Formula	Symmetry	Case	Method	Remark	Result
BGO (Bi₄Ge₃O₁₂)	-	point defect V(Ge)	r²SCAN with HSE06 band edges	-	transition level ε(0/-) measured from the VBM 1.65 eV; transition level ε(0/-) measured down from the CBM 3.31 eV
triclinic HfZrO₄	P-1	point defect Zr(Hf)	DD-RSH-CAM	-	transition level ε(0/-) measured from the VBM 6.12 eV; transition level ε(0/-) measured down from the CBM 0.39 eV; transition level ε(-/2-) measured from the VBM 6.27 eV; transition level ε(-/2-) measured down from the CBM 0.24 eV
monoclinic CdSnSbP	Cc	point defect Sn(Cd)	r²SCAN+rVV10 with HSE06 band edges	further charges may be stable	transition level ε(2+/+) measured from the VBM 0.56 eV; transition level ε(2+/+) measured down from the CBM 0.03 eV
trigonal Tb₂SiCl₂	P-3m1	point defect S(Cl)	HSE	4f levels left out	transition level ε(0/-) measured from the VBM 0.03 eV; transition level ε(0/-) measured down from the CBM 0.16 eV
rhombohedral Li₄SrP₂	R-3m	point defect Sr(Li), site 6c at 0 0 0.43	r²SCAN with HSE06 band edges	-	transition level ε(+/0) measured from the VBM 1.62 eV; transition level ε(+/0) measured down from the CBM 0.03 eV
RbH2PO3	P21/c	C on O's site, site 4e at 0.33 0.13 0.76	r²SCAN with HSE06 band edges	-	transition level ε(-/2-) measured from the VBM 6.01 eV; transition level ε(-/2-) measured down from the CBM 2.08 eV
hexagonal La₃BeAlS₇	P6₃	point defect Mg(Al)	HSE	-	transition level ε(0/-) measured from the VBM 0.04 eV; transition level ε(0/-) measured down from the CBM 2.97 eV
monoclinic GaAl₂N₃	Cc	point defect Nᵢ	HSE	-	transition level ε(2+/+) measured from the VBM 0.38 eV; transition level ε(2+/+) measured down from the CBM 4.19 eV; transition level ε(+/0) measured from the VBM 2.19 eV; transition level ε(+/0) measured down from the CBM 2.37 eV; transition level ε(0/-) measured from the VBM 2.90 eV; transition level ε(0/-) measured down from the CBM 1.67 eV
wurtzite ZnO	P63mc	S on O's site next to Sn on Zn's site	HSE	-	transition level ε(2+/0) measured from the VBM 2.52 eV; transition level ε(2+/0) measured down from the CBM 0.02 eV
Ta2O5	Cm	Hf on Ta's site, site 2a at 0.48 0 0.45	r²SCAN with HSE06 band edges	-	transition level ε(0/-) measured from the VBM 0.91 eV; transition level ε(0/-) measured down from the CBM 3.73 eV
monoclinic BaGeSiS₄	P2₁/m	point defect V(Ge)	r²SCAN+rVV10 with HSE06 band edges	-	transition level ε(2+/0) measured from the VBM 0.71 eV; transition level ε(2+/0) measured down from the CBM 2.69 eV; transition level ε(0/2-) measured from the VBM 1.24 eV; transition level ε(0/2-) measured down from the CBM 2.16 eV
Bi6TeO12	R-3	interstitial O	r²SCAN+rVV10 with HSE06 band edges	further charges may be stable	transition level ε(2+/0) measured from the VBM 0.42 eV; transition level ε(2+/0) measured down from the CBM 3.11 eV; transition level ε(0/2-) measured from the VBM 1.00 eV; transition level ε(0/2-) measured down from the CBM 2.52 eV